Simulation summary

| crystal | space group | functional | result |
|---|---|---|---|
| AlGaInN3 | P3m1 | LDA | effective mass of electrons 0.14 m0 |
| Sn3GeSi2N8 | Pm | PET-MAD-S 1.6 (machine-learned potential) | atomic volume 14 Å³/atom |
| Mo3W | R-3m | PBEsol | near-Fermi-level density of states (DOS, window half-width ≈ 0.2 eV) 0.573 states/eV per atom; mean magnitude of the group velocity on the Fermi surface 7.631 10⁵ m/s; orientationally averaged unscreened plasma frequency 8.301 eV; ħω_p,ab 8.283 eV; Drude plasma energy ħω_p along the c axis 8.337 eV; direction-averaged ρλ 6.554 10⁻¹⁶ Ω m² |
| MgTa11Si8 | P4/m | optB88-vdW | near-Fermi-level density of states (DOS, window half-width ≈ 0.4 eV) 0.369 states/eV per atom |